{"compound": "Sc3PtGa2Al3", "space_group": "P-62m", "system": "Mn substituting for Sc, 1 in 9", "method": "HSE06", "substitutional energy [eV]": 1.7}
{"compound": "GaIr4La2Si3", "space_group": "#21", "system": "Gd-on-La substitution, 1 of 6 replaced", "method": "PBEsol", "substitutional energy [eV]": -0.1}
{"compound": "SnHf5Sb2", "space_group": "#15", "system": "Al-on-Sn substitution, 1 of 4 replaced", "method": "r²SCAN", "substitutional energy [eV]": -0.8}
{"compound": "Ga2CoIr2CrTi2", "space_group": "#115", "system": "vanadium-on-Cr substitution, 1 of 4 replaced", "method": "r²SCAN", "substitutional energy [eV]": -0.8}
{"compound": "Y3La5S8", "space_group": "#166", "system": "Ba-on-La substitution (site 1 of 3), 1 of 10 replaced", "method": "r²SCAN+D3(BJ)-ATM", "substitutional energy [eV]": 0.8}
{"compound": "Li3TaO4 (lithium orthotantalate)", "space_group": "#13", "system": "Pt-on-Li substitution (site 3 of 3), 1 of 12 replaced", "method": "LDA", "remark": "doubtful: it includes the strain energy of another functional's geometry", "substitutional energy [eV]": 6.6}
{"compound": "MoTaN", "space_group": "#129", "system": "Sb-on-Ta substitution, 1 of 8 replaced", "method": "LDA", "remark": "doubtful: it includes the strain energy of another functional's geometry", "substitutional energy [eV]": 5.3}
{"compound": "Pd8MgCa3", "space_group": "#160", "system": "Hf-on-Ca substitution (next to 3 Ca, 1 Mg and 12 Pd), 1 of 12 replaced", "method": "r²SCAN", "substitutional energy [eV]": 0.9}
{"compound": "TiN (titanium nitride)", "system": "Na-on-Ti substitution, 1 of 27 replaced", "method": "HSE06", "remark": "doubtful: it includes the strain energy of another functional's geometry", "substitutional energy [eV]": 3.1}
{"compound": "IrY2Si2", "space_group": "#12", "system": "Ag-on-Ir substitution, 1 of 6 replaced", "method": "r²SCAN", "substitutional energy [eV]": 2.0}
{"compound": "GaFeMnCr", "space_group": "#216", "system": "Cd-on-Mn substitution, 1 of 8 replaced", "method": "r²SCAN", "remark": "doubtful: it includes the strain energy of another functional's geometry", "substitutional energy [eV]": 0.5}
{"compound": "SnPd6Te2", "space_group": "#157", "system": "Br-on-Te substitution, 1 of 12 replaced", "method": "r²SCAN", "remark": "doubtful: it includes the strain energy of another functional's geometry", "substitutional energy [eV]": 0.8}